1. SrNiSiN (P4/nmm): PBEsol+DMFT largest screened d-shell local moment in the paramagnetic phase 0.007 μ_B, max. instantaneous d moment 0.708 μ_B, mass enhancement m*/m 1.014
2. FePdNi₂N (P4/mmm), zinc replacing iron, 1 of 6 replaced: PBEsol+DMFT largest screened d-shell local moment in the paramagnetic phase 2.636 μ_B, max. instantaneous d moment 2.837 μ_B
3. NbTi2C3 (P-3m1), neutral C vacancy (next to 3 Nb and 3 Ti), 24-atom cell: PBEsol+DMFT largest screened d-shell local moment in the paramagnetic phase 0.071 μ_B, max. instantaneous d moment 1.657 μ_B
4. Zr₃MnIn₆ (Pm): PBEsol+DMFT largest screened d-shell local moment in the paramagnetic phase 3.644 μ_B, max. instantaneous d moment 3.762 μ_B
5. hexagonal MnCoGe, iridium replacing cobalt, 1 of 12 replaced: PBEsol+DMFT largest screened d-shell local moment in the paramagnetic phase 3.184 μ_B, max. instantaneous d moment 3.413 μ_B
6. stannite Cu2CdSiTe4 (I-42m), Pd substituting for Cd, 1 in 4: PBEsol+DMFT largest screened d-shell local moment in the paramagnetic phase 0.046 μ_B, max. instantaneous d moment 0.487 μ_B
7. CoV (Pm3̄m), (110)-oriented surface, 8.1 Å thick layer: PBEsol+DMFT largest screened d-shell local moment in the paramagnetic phase 0.849 μ_B, max. instantaneous d moment 2.182 μ_B, mass enhancement m*/m 2.135
8. La2Co2GeSi (P4mm), neutral Co vacancy, 24-atom cell: PBEsol+DMFT largest screened d-shell local moment in the paramagnetic phase 0.413 μ_B, max. instantaneous d moment 1.449 μ_B